GGA-PBEsol run on F1 O1 Ru1 (No. 156) finished: density of states within about 0.2 eV of the Fermi level = 0.609 states/eV per atom, mean Fermi velocity = 1.206 10⁵ m/s, spin polarisation near the Fermi level = 17.73 %, largest spin moment on one atom = 0.706 μB
rMS-RPBEl run on Al1 La1 Zn3 (No. 107) finished: density of states within about 0.2 eV of the Fermi level = 0.424 states/eV per atom
vdW-DF3-opt2 run on YRhAuAg (Pmmm) finished: density of states within about 0.2 eV of the Fermi level = 0.122 states/eV per atom
HISS run on C2 Mn2 Sr1 (No. 139) finished: density of states within about 0.2 eV of the Fermi level = 0.180 states/eV per atom, spin polarisation near the Fermi level = -18.30 %, largest spin moment on one atom = 2.491 μB
GGA-PBEsol run on Laves phase CsBi2 (No. 227) (remark: doubtful) finished: density of states within about 0.2 eV of the Fermi level = 0.725 states/eV per atom
HSE run on Ca3 Cd1 (No. 221) finished: density of states within about 0.2 eV of the Fermi level = 0.807 states/eV per atom
WC run on C4 Si1 Ti1 V2 (No. 156), +2.25% uniaxial strain along [0001], other dimensions held finished: density of states within about 0.2 eV of the Fermi level = 0.563 states/eV per atom, energy relative to the unstrained cell = 5.339 meV/atom, uniaxial stress, positive in tension = 6.926 GPa
LDA run on Au1 Cu1 Y1 (No. 107) finished: density of states within about 0.2 eV of the Fermi level = 0.371 states/eV per atom, mean Fermi velocity = 6.216 10⁵ m/s